{"compound": "ScInAl2O6", "space_group": "R3", "system": "neutral F interstitial, 40-atom cell", "method": "DFT-PBEsol", "calculated largest energy gap near the Fermi level [eV]": 2.915, "calculated energy gap between occupied and unoccupied states [eV]": 0.000}
{"compound": "CsAuSe (cesium gold selenide)", "space_group": "Cmcm", "system": "neutral Cs monovacancy, 24-atom cell", "method": "DFT-PBE", "calculated largest energy gap near the Fermi level [eV]": 1.837, "calculated energy gap between occupied and unoccupied states [eV]": 0.000}